compound, case, functional, remark, bond length averaged over the stretching bonds [Å], longitudinal Cartesian force constant between the bonded atoms [eV/Å²], share of the assigned vibration in the band [%]
a-SiO₂ with 4.1 surface OH sites per nm², "band of the Si-O stretch of OH bonded to Si (mixed with the motion of the slab's own bonds; the 2nd highest in wavenumber of 3 such; 3 modes per cell) at the reacting site after the step O-H* + O-Ru(C5H5)* → (O)2Ru* + CpH (earlier: RuCp2 binds at O-H and loses Cp as CpH), computational cell 1.5 nm² in area", r²SCAN+rVV10, "one small patch, and a learned potential made the glass; the product may have lower forms", 1.623, 27.7, 68